First-principles data

MACE-MPA-0 (machine-learned potential) gives the (11-20) surface of NiAl5 in P-3m1 (8.4 Å film) a surface energy of 1.09 J/m2. DFT (LDA) gives the (100) surface of CaIr2SiGe in P4/nmm (4.1 Å film) a work function of 4.32 eV. DFT-HSE06 predicts that BaSrZnBi2 in No. 36 has a lattice constant a of 4.857 Å, a lattice constant b of 18.54 Å, a lattice constant c of 7.970 Å, a density of 6.555 g/cm³, a mean distance to the nearest neighbour of 3.107 Å and a mean distance from Ba to its 5 nearest neighbours of 3.552 Å. MACE-MPA-0 (machine-learned potential) gives Ba2Nb2O7 in No. 12 a formation energy of -2.96 eV/atom. DFT-r2SCAN predicts that the Ag_Rh defect (14-fold site) in Y2Rh5As2 in No. 123 (on 1 of 20 sublattice sites) has a substitution energy of 0.14 eV. DFT-PBEsol predicts that Ag2SnS2Se(100) surface in No. 36 (d_slab = 12.2 Å) has an ionization potential of 5.37 eV. rev-vdW-DF2 gives LaAg6Al6 in No. 12 a density of states within about 0.4 eV of the Fermi level of 0.318 states/eV per atom. DFT-r2SCAN predicts that the Cr_In defect in wurtzite indium(III) nitride in No. 186 (on 1 of 24 sublattice sites) (remark: doubtful: the moment doesn't fit the electron count, so bands are partly filled on this k-mesh) has a net spin moment of the cell of 2 μB and a largest spin moment on one atom of 1.790 μB. DFT-PBEsol gives NaZrS2(11-20) surface in No. 166 (d_slab = 7.2 Å) a computed band gap of 0.00 eV. DFT-HSE06 gives NiBi2F8 in No. 12 (remark: not the ground state; doubtful) an electron effective mass of 8.67 m_e. HSEsol predicts that Hg3STe2(010) surface in No. 44 (d_slab = 20.1 Å) has an electron affinity of 4.89 eV. DFT-r2SCAN predicts that a neutral Cu vacancy (next to 8 Cu and 4 Rh) in RhPdCu6 in P4/mmm (32-atom cell) has a density of states within about 0.4 eV of the Fermi level of 0.672 states/eV per atom. DFT-r2SCAN gives Hf2Pd3In(10-10) surface in No. 164 (d_slab = 12.0 Å) a surface energy of 1.61 J/m2. optB88-vdW predicts that the Au_i× defect in Ca2Au3Zn6 in No. 157 (pure-element reservoirs, 33-atom supercell) (remark: doubtful: it includes the strain energy of another functional's geometry) has a formation energy of 0.29 eV. r2SCAN+D3(BJ) gives the Bi_Nb defect (next to 3 S and 3 Se) in Nb2Sn2S7Se in No. 156 (on 1 of 6 sublattice sites) a substitution energy of 2.98 eV. DFT-HSE06 gives the (110) surface of RuIr8 in I4/mmm (17.2 Å film) (remark: doubtful: it includes the strain energy of another functional's geometry) a surface energy of 3.33 J/m2. DFT-PBEsol predicts that MgCd4S2Te3 in No. 160 (remark: without LO-TO splitting) has a highest zone-center phonon of 359 cm-1. DFT-HSE06 gives La5Ga2(110) surface in No. 72 (d_slab = 14.0 Å) (remark: doubtful: it includes the strain energy of another functional's geometry) a surface energy of 0.80 J/m2. TM gives InSnBi(11-20) surface in No. 156 (d_slab = 5.1 Å) a density of states within about 0.2 eV of the Fermi level of 0.243 states/eV per atom. DFT-r2SCAN gives BaMnFeAs2(100) surface in No. 119 (d_slab = 5.9 Å) a work function of 3.28 eV. PET-OMat-S (machine-learned potential) gives the Si_i× defect in YAg2Si2 in No. 139 (pure-element reservoirs, 25-atom supercell) a formation energy of 3.15 eV. r2SCAN+rVV10 gives Pt substituting for Zn (site 1 of 3) in 6H-ZnS in P63mc (16.7% Pt) a computed gap between filled and empty levels of 0.000 eV. DFT-r2SCAN gives ordered Ta0.8Nb0.2(001) surface in No. 87 (d_slab = 8.2 Å) a surface energy of 2.62 J/m2. r2SCAN+SOC predicts that the (110) surface of W5Mo in P4/mmm (4.5 Å film) has a work function of 4.63 eV. DFT-r2SCAN gives CuHgCo2S4 in P2/m a volume of 17.1 Å³/atom. HISS predicts that CePdP in P63/mmc has a computed band gap of 0.00 eV. optPBE-vdW gives the P_N defect (4-fold site) in Ta4N5 in No. 87 (on 1 of 20 sublattice sites) a substitution energy of 3.37 eV. DFT-HSE06 gives the Rh_Co defect (site 1 of 2) in Co2NiCuAl4 in No. 25 (on 1 of 8 sublattice sites) a substitution energy of -1.85 eV. HISS+SOC gives the (010) surface of Zr2PtGe in P21/m (3.9 Å film) a density of states within about 0.2 eV of the Fermi level of 0.717 states/eV per atom. HISS predicts that V5Rh4Pd in P4/mmm (remark: doubtful: the k-mesh, or the interpolation on it, may be too coarse) has a density of states within about 0.4 eV of the Fermi level of 0.724 states/eV per atom. v2-sregTM gives the Ta_W defect in Nb5WC3 in No. 156 (on 1 of 4 sublattice sites) a density of states within about 0.4 eV of the Fermi level of 0.426 states/eV per atom. DFT-r2SCAN predicts that the V_Rb× defect (8-fold site) in Rb3PtH5 in No. 127 (pure-element reservoirs, 36-atom supercell) has a formation energy of 3.44 eV.